Calculated properties

A neutral V_O center (site 8 of 9) in TiNbO4 (Cm) (36-atom cell) was studied in HSE12 (remark: doubtful: the run may have ended in a false, metastable or unconverged electronic or spin state), where its density of states within about 0.4 eV of the Fermi energy equals 0.136 states/eV per atom.

The (010) surface of TaAu5 (Amm2) (7.0 Å film) was studied in HSE (remark: doubtful), where its density of states within about 0.2 eV of the Fermi energy equals 0.264 states/eV per atom.

Within r²SCAN, a (100) film of LaBi3 (about 9 Å thick ({110} on the underlying tetragonal axes), with Sb for the outermost Bi) is found to have a vacuum work function of 3.7 eV.

A neutral V_Ru center (site 1 of 4) in Nb3Ru7Ir2 (P-4m2) (48-atom cell) was studied in r²SCAN+D3(BJ)-ATM, where its density of states within about 0.4 eV of the Fermi energy equals 0.934 states/eV per atom.

Within LDA, the (11-20) surface of ZnBi2O6 (P-31m) (10.9 Å film) (remark: doubtful: it includes the strain energy of another functional's geometry) is found to have an E_surf of 1.0 J m⁻².

K2HTiF7 (P21/m) was studied in DD-r²SCANH, where its calculated width of the largest electronic gap close to E_F equals 11.47 eV and its calculated electronic gap between occupied and empty levels equals 11.47 eV.

a GaAl2PSb2(100) slab (Imm2) (8.4 Å film) was studied in MS1, where its calculated minimum vertical band gap equals 1.469 eV.

a Pd8AgZn2(100) slab (C2/m) (6.5 Å film) was studied in GGA-PBEsol, where its vacuum work function equals 4.8 eV.

The (010) surface of Ga2Al2AsSb3 (Cm) (8.5 Å film) was studied in HSE, where its electron affinity χ equals 3.8 eV.

Within HSE, a Ba_Rb center in CsRb2MgBr5 (Immm) (1 in 8) is found to have a calculated width of the largest electronic gap close to E_F of 4.734 eV and a calculated electronic gap between occupied and empty levels of 0.000 eV.

Sr4Pt2Cd6AlGa7 (I-42m) was studied in GGA-PBEsol, where its density of states within about 0.4 eV of the Fermi energy equals 0.458 states/eV per atom.

A neutral V_W center (next to 2 Se and 4 Te) in WMoSeTe3 (Pmm2) (24-atom cell, from the pure elements) was studied in optB88-vdW (remark: doubtful: it includes the strain energy of another functional's geometry), where its formation energy equals 2.8 eV.